Pb4S3Se (space group Pmm2) | rev-vdW-DF2 | heat of formation -0.59 eV/atom
NiS2F2 (space group C2/m) | HSE (remark: doubtful: it includes the strain energy of another functional's geometry) | heat of formation -1.08 eV/atom
WMoSe4 (space group Amm2) | SevenNet-0+D3(BJ) (machine-learned potential) | heat of formation -0.70 eV/atom
Sc2Rh4ZnPb (space group R-3m) | r²SCAN | heat of formation -0.78 eV/atom
MgPbBi2 (space group P4/mmm) | optB88-vdW | heat of formation -0.02 eV/atom
BaAgCrTe3 (space group P21/m), ferromagnetic | HSE (remark: doubtful: it includes the strain energy of another functional's geometry) | heat of formation -0.92 eV/atom
Al8P5Bi3 (space group Amm2) | HSE | heat of formation -0.38 eV/atom
NaAgZn2F6 (space group P4/mmm) | SG4 (remark: doubtful: it includes the strain energy of another functional's geometry) | heat of formation -1.97 eV/atom
BaOsSbO6 (space group P312) | DFT-LDA (remark: doubtful) | heat of formation -1.97 eV/atom
Li4FeN2 (space group Immm) | DFT-LDA (remark: doubtful) | heat of formation -0.45 eV/atom
PbCdSnS3 (space group P3m1) | MS0 | heat of formation -0.44 eV/atom
YZn2Ga (space group Cmcm) | PET-OMat-S (machine-learned potential) | heat of formation -0.47 eV/atom
MgCoO2 (space group P4/mmm) | GGA-PBEsol (remark: not the ground state) | heat of formation -1.64 eV/atom
Co2NiAl3 (space group P4/mmm) | r²SCAN | heat of formation -0.57 eV/atom
HfSiC2 (space group P3m1) | GGA-PBEsol | heat of formation -0.07 eV/atom
Na3PTe4 (space group Pmn21) | GGA-PBEsol | heat of formation -0.44 eV/atom
MgSn2Se3 (space group C2/c) | GGA-PBEsol | heat of formation -0.67 eV/atom
C7H5BrSe2 (space group P21) | rVV10 | heat of formation 0.10 eV/atom
PdNi12Ag3 (space group P4/mmm) | HSE (remark: doubtful: it includes the strain energy of another functional's geometry) | heat of formation 0.13 eV/atom
Fe2Hf3Si4 (space group C2/m) | PET-OMat-S (machine-learned potential) | heat of formation -0.71 eV/atom
Cu3AsTe4 (space group I-42m) | r²SCAN | heat of formation -0.07 eV/atom
Mg5VO6 (space group C2/m) | GGA-PBEsol | heat of formation -2.61 eV/atom
Ti2CoRuGe2 (space group Pmc21) | PET-OMat-S (machine-learned potential) | heat of formation -0.59 eV/atom
CuCo2Ni (space group I-4m2) | r²SCAN | heat of formation 0.07 eV/atom